First-principles data

Ba2LaMoO6 in C2/m by r2SCAN+U => volume 16.0 Å³ per atom
Cs₂GdGaO₄ in P2₁ by r²SCAN => volume 21.0 Å³ per atom